First-principles data

a-InGaZnO4 obtained at a quenching rate of 270 K ps⁻¹, O atom (bonded to 1 In, 1 Ga and 1 Zn; 3.22 Å from the defect) at an O vacancy holding one H (charge +1; as H on metal; the missing O was bonded to 2 In and 1 Zn; nearest metals Zn at 1.9 Å, In at 2.1 Å, In at 2.3 Å, Ga at 3.2 Å and Ga at 3.3 Å); LAK on r²SCAN geometries (remark: such values missed their lab check; a learned potential made the glass); ¹⁷O quadrupolar coupling constant C_Q: 5.03 MHz